## amorphous Ga-Zn oxide (Ga:Zn = 5:1), O atom (bonded to 3 Ga; to 3 Ga and 1 Zn without the defect; 2.09 Å from the defect) at an O vacancy (charge +2; the missing O was bonded to 3 Ga; nearest metals Ga at 1.8 Å, Ga at 2.4 Å, Ga at 2.6 Å, Ga at 2.9 Å and Ga at 3.3 Å)
LAK on r²SCAN geometries results
remark: such values missed their lab check; a learned potential made the glass; includes a lasting rearrangement of the glass
C_Q(¹⁷O): 5.77 MHz

## non-crystalline Ga-Zn oxide of metal composition Ga:Zn = 2:1, O atom (bonded to 2 Ga and 2 Zn; 3.57 Å from the defect) at an O vacancy (charge 0; the missing O was bonded to 2 Ga and 2 Zn; nearest metals Zn at 2.1 Å, Ga at 2.2 Å, Ga at 2.2 Å, Zn at 2.3 Å and Ga at 3.5 Å)
LAK on r²SCAN geometries results
remark: such values missed their lab check; a learned potential made the glass
C_Q(¹⁷O): -2.92 MHz

## amorphous In-Ga oxide (In:Ga = 2:1), O atom (bonded to 3 In at 2.11 to 2.18 Å), defect-free, quenched sample 7
DFT-r2SCAN results
remark: such values missed their lab check; a learned potential made the glass
C_Q(¹⁷O): 6.00 MHz
quadrupolar asymmetry parameter η_Q: 0.63

## amorphous In-Ga oxide (In:Ga = 1:2), O atom (bonded to 2 In and 1 Ga; 3.46 Å from the defect) at an O vacancy holding one H (charge -1; as H on metal; the missing O was bonded to 1 In and 2 Ga; nearest metals Ga at 1.7 Å, Ga at 1.9 Å, In at 2.2 Å, In at 3.2 Å and Ga at 3.5 Å)
DFT-r2SCAN results
remark: such values missed their lab check; a learned potential made the glass; the structure isn't a minimum in HSE06; metals trap two of the electrons, and in HSE06 such forms are almost never as stable as charge +1
C_Q(¹⁷O): 5.20 MHz
quadrupolar asymmetry parameter η_Q: 0.61

## amorphous oxide with a metal composition of In:Ga:Zn = 1:2:1, O atom (bonded to 2 Ga and 1 Zn; 3.76 Å from the defect) at interstitial H (charge -1; as a hydroxyl; nearest metals Ga at 2.4 Å, Zn at 2.6 Å, In at 3.0 Å, Ga at 3.1 Å and Ga at 3.5 Å)
LAK on r²SCAN geometries results
remark: such values missed their lab check; a learned potential made the glass; it may ionize in a larger cell; metals trap two of the electrons, and in HSE06 such forms are almost never as stable as charge +1
C_Q(¹⁷O): 5.02 MHz

## amorphous oxide with a metal composition of In:Ga:Zn = 2:1:3, O atom (bonded to 4 Zn at 1.93 to 2.06 Å), non-defective cell, melt-quench realization 5
DFT-r2SCAN results
remark: such values missed their lab check; a learned potential made the glass
C_Q(¹⁷O): 1.63 MHz
quadrupolar asymmetry parameter η_Q: 0.79

## non-crystalline In-Zn oxide of metal composition In:Zn = 5:1, O atom (bonded to 3 In and 1 Zn; 3.18 Å from the defect) at interstitial H (charge -1; as H on metal; nearest metals In at 1.9 Å, In at 2.0 Å, Zn at 2.7 Å, In at 2.9 Å and In at 3.5 Å)
DFT-r2SCAN results
remark: such values missed their lab check; a learned potential made the glass; usually not the lowest form at this charge; includes a lasting rearrangement of the glass
C_Q(¹⁷O): -1.86 MHz
quadrupolar asymmetry parameter η_Q: 0.78

## non-crystalline Ga-Zn oxide of metal composition Ga:Zn = 1:1, O atom (bonded to 2 Ga and 1 Zn; 2.88 Å from the defect) at an O vacancy holding one H (charge -1; as H on metal; the missing O was bonded to 2 Ga and 1 Zn; nearest metals Ga at 1.2 Å, Ga at 1.8 Å, Zn at 2.1 Å, Ga at 3.4 Å and Ga at 3.7 Å)
DFT-r2SCAN results
remark: such values missed their lab check; a learned potential made the glass; metals trap two of the electrons
C_Q(¹⁷O): 4.84 MHz
quadrupolar asymmetry parameter η_Q: 0.57

## amorphous oxide with a metal composition of In:Ga:Zn = 3:2:1, O atom (bonded to 3 In and 2 Zn; 3.55 Å from the defect) at interstitial H (charge +1; as a hydroxyl; nearest metals In at 2.3 Å, In at 2.5 Å, In at 2.6 Å, Zn at 2.7 Å and In at 2.8 Å)
DFT-r2SCAN results
remark: such values missed their lab check; a learned potential made the glass; the sign means little, as η is near 1
C_Q(¹⁷O): -1.20 MHz
quadrupolar asymmetry parameter η_Q: 0.94

## amorphous oxide with a metal composition of In:Ga:Zn = 10:1:1, O atom (bonded to 4 In; 2.84 Å from the defect) at interstitial H (charge -1; as a hydroxyl; nearest metals In at 2.6 Å, In at 2.6 Å, In at 2.8 Å, In at 2.9 Å and Zn at 2.9 Å)
LAK on r²SCAN geometries results
remark: such values missed their lab check; a learned potential made the glass; metals trap two of the electrons, and in HSE06 such forms are almost never as stable as charge +1; includes a lasting rearrangement of the glass
C_Q(¹⁷O): 2.07 MHz

## amorphous In-Zn oxide (In:Zn = 1:2), O atom (bonded to 2 In and 2 Zn; 3.14 Å from the defect) at interstitial H (charge -1; as H on metal; nearest metals In at 1.9 Å, In at 2.0 Å, Zn at 2.8 Å, In at 2.9 Å and Zn at 3.1 Å)
HSE06 on r²SCAN geometries results
remark: such values missed their lab check; a learned potential made the glass; usually not the lowest form at this charge
C_Q(¹⁷O): 3.81 MHz

## amorphous In-Ga oxide (In:Ga = 1:5), O atom (bonded to 1 In and 2 Ga; 3.69 Å from the defect) at an O vacancy (charge +2; the missing O was bonded to 1 In and 2 Ga; nearest metals Ga at 2.1 Å, In at 2.3 Å, Ga at 3.1 Å, Ga at 3.5 Å and In at 3.6 Å)
HSE06 on r²SCAN geometries results
remark: such values missed their lab check; a learned potential made the glass
C_Q(¹⁷O): 6.34 MHz

## InGaZnO4 in a low-density amorphous state at 5.53 g/cm³, O atom (bonded to 1 In, 1 Ga and 1 Zn; 1.65 Å from the defect) at two interstitial H from a split H2 (charge 0; as one H on metal and a hydroxyl; the metals nearest to either H are Zn at 1.7 Å, Zn at 1.7 Å, Zn at 2.3 Å, Ga at 2.4 Å and Ga at 2.6 Å)
HSE06 on r²SCAN geometries results
remark: such values missed their lab check; a learned potential made the glass
C_Q(¹⁷O): 5.07 MHz

## amorphous In-Ga oxide (In:Ga = 1:1), O atom (bonded to 1 In and 2 Ga at 1.87 to 2.06 Å), defect-free, quenched sample 6
HSE06 on r²SCAN geometries results
remark: such values missed their lab check; a learned potential made the glass
C_Q(¹⁷O): 4.02 MHz

## amorphous oxide with a metal composition of In:Ga:Zn = 1:1:4, O atom (bonded to 1 Ga and 3 Zn; 3.05 Å from the defect) at an O vacancy holding one H (charge +1; as H on metal; the missing O was bonded to 1 In and 3 Zn; nearest metals Zn at 1.8 Å, Zn at 1.8 Å, Zn at 2.0 Å, In at 2.4 Å and Ga at 3.6 Å)
LAK on r²SCAN geometries results
remark: such values missed their lab check; a learned potential made the glass
C_Q(¹⁷O): -2.12 MHz

## amorphous oxide with a metal composition of In:Ga:Zn = 3:1:2, O atom (neighbours Ga at 1.86 Å (which has 4 O), In at 2.08 Å (6 O), In at 2.20 Å (6 O); 2.85 Å from the defect) at an O vacancy holding one H (charge -1; as H on metal; the missing O was bonded to 1 In, 1 Ga and 2 Zn; nearest metals Ga at 2.0 Å, Zn at 2.1 Å, Zn at 2.1 Å, In at 2.5 Å and Ga at 3.3 Å)
HSE06 on r²SCAN geometries results
remark: such values missed their lab check; a learned potential made the glass; it may ionize in a larger cell; metals trap two of the electrons, and in HSE06 such forms are almost never as stable as charge +1
C_Q(¹⁷O): -4.59 MHz
quadrupolar asymmetry parameter η_Q: 0.69